First-principles data

Within revTPSS, a (11-20)-oriented ZrBeSi surface (No. 194) (film thickness 3.7 Å) is found to have an E_vac − EF of 4.23 eV.